- amorphous mixed oxide of indium, gallium and zinc in the atomic proportions 1:1:4, metal with a share of the trapped electrons at an O vacancy (charge 0): LAK on r2SCAN geometries (remark: such values missed their lab check; a learned potential made the glass) average absolute value of e²qQ/h (C_Q) for ⁶⁷Zn at 22 such sites occupied by zinc 19.8 MHz, minimum magnitude of the ⁶⁷Zn quadrupolar coupling constant C_Q over 22 sites where that atom is Zn 5.3 MHz, greatest magnitude of C_Q = e²qQ/h for ⁶⁷Zn among 22 sites where the species is Zn 40.0 MHz, standard deviation (1σ) of the magnitude of the ⁶⁷Zn quadrupolar coupling constant C_Q over 22 Zn sites 9.2 MHz
- amorphous Ga-Zn oxide (Ga:Zn = 1:1), metal atom (of those within 4 Å) whose 1s level changes most at an O vacancy (charge +2): r²SCAN (remark: such values missed their lab check; a learned potential made the glass; most sites include a lasting rearrangement of the glass) average absolute value of e²qQ/h (C_Q) for ⁶⁷Zn at 27 such sites occupied by zinc 32.7 MHz, minimum magnitude of the ⁶⁷Zn quadrupolar coupling constant C_Q over 27 sites where that atom is Zn 9.3 MHz, greatest magnitude of C_Q = e²qQ/h for ⁶⁷Zn among 27 sites where the species is Zn 55.6 MHz, standard deviation (1σ) of the magnitude of the ⁶⁷Zn quadrupolar coupling constant C_Q over 27 Zn sites 14.2 MHz, mean abs(C_Q) of ⁶⁷Zn over 7 sites coordinated by 3 O 51.9 MHz, mean abs(C_Q) of ⁶⁷Zn over 20 sites coordinated by 4 O 26.0 MHz
- amorphous mixed oxide of indium, gallium and zinc in the atomic proportions 1:3:6, nearest metal to an H on metal at interstitial H (charge -1): LAK on r2SCAN geometries (remark: such values missed their lab check; a learned potential made the glass; some sites include a lasting rearrangement of the glass; most sites probably have a lower form) average absolute value of e²qQ/h (C_Q) for ⁶⁷Zn at 23 such sites occupied by zinc 21.2 MHz, minimum magnitude of the ⁶⁷Zn quadrupolar coupling constant C_Q over 23 sites where that atom is Zn 8.3 MHz, greatest magnitude of C_Q = e²qQ/h for ⁶⁷Zn among 23 sites where the species is Zn 43.3 MHz, standard deviation (1σ) of the magnitude of the ⁶⁷Zn quadrupolar coupling constant C_Q over 23 Zn sites 7.9 MHz, average absolute quadrupolar coupling constant C_Q of Zn-67, 18 sites bonded to 3 O and 1 H 22.3 MHz, average absolute quadrupolar coupling constant C_Q of Zn-67, 5 sites bonded to 4 O and 1 H 17.1 MHz
- amorphous In-Ga-Zn oxide (In:Ga:Zn = 2:1:2), metal with a share of the trapped electrons at interstitial H (charge -1; with two electrons trapped on metals): LAK on r2SCAN geometries (remark: such values missed their lab check; a learned potential made the glass; most sites may ionize in a larger cell; most sites include a lasting rearrangement of the glass; most sites are probably less stable than at charge +1) average absolute value of e²qQ/h (C_Q) for ⁶⁷Zn at 13 such sites occupied by zinc 21.5 MHz, minimum magnitude of the ⁶⁷Zn quadrupolar coupling constant C_Q over 13 sites where that atom is Zn 12.3 MHz, greatest magnitude of C_Q = e²qQ/h for ⁶⁷Zn among 13 sites where the species is Zn 32.4 MHz, standard deviation (1σ) of the magnitude of the ⁶⁷Zn quadrupolar coupling constant C_Q over 13 Zn sites 6.1 MHz
- amorphous InZnO_x (In/Zn = 1/5), metal with a share of the trapped electrons at interstitial H (charge -1; with two electrons trapped on metals): HSE06 on r2SCAN geometries (remark: such values missed their lab check; a learned potential made the glass; most sites may ionize in a larger cell; some sites include a lasting rearrangement of the glass; most sites are probably less stable than at charge +1) average absolute value of e²qQ/h (C_Q) for ⁶⁷Zn at 30 such sites occupied by zinc 23.2 MHz, minimum magnitude of the ⁶⁷Zn quadrupolar coupling constant C_Q over 30 sites where that atom is Zn 7.8 MHz, greatest magnitude of C_Q = e²qQ/h for ⁶⁷Zn among 30 sites where the species is Zn 45.9 MHz, standard deviation (1σ) of the magnitude of the ⁶⁷Zn quadrupolar coupling constant C_Q over 30 Zn sites 12.2 MHz, mean abs(C_Q) of ⁶⁷Zn over 6 sites coordinated by 2 O 43.2 MHz, mean abs(C_Q) of ⁶⁷Zn over 24 sites coordinated by 3 O 18.2 MHz
- InGaZnO4 quenched into the amorphous state at 3 K ps⁻¹, metal with a share of the trapped electrons at interstitial H (charge -1; with two electrons trapped on metals): r²SCAN (remark: such values missed their lab check; a learned potential made the glass; some sites may ionize in a larger cell; most sites include a lasting rearrangement of the glass; most sites are probably less stable than at charge +1) average absolute value of e²qQ/h (C_Q) for ⁶⁷Zn at 6 such sites occupied by zinc 23.4 MHz, minimum magnitude of the ⁶⁷Zn quadrupolar coupling constant C_Q over 6 sites where that atom is Zn 7.7 MHz, greatest magnitude of C_Q = e²qQ/h for ⁶⁷Zn among 6 sites where the species is Zn 47.3 MHz, standard deviation (1σ) of the magnitude of the ⁶⁷Zn quadrupolar coupling constant C_Q over 6 Zn sites 13.1 MHz, average absolute value of e²qQ/h (C_Q) for ⁷¹Ga at 11 such sites occupied by gallium 20.2 MHz, absolute ⁷¹Ga C_Q (lowest of 11 sites where that metal is Ga) 7.3 MHz